Calculations on Al9Nb2W (Fmmm, No. 69) with PET-MAD-S 1.6 (machine-learned potential) yield an atomic volume of 15.4 A^3/atom.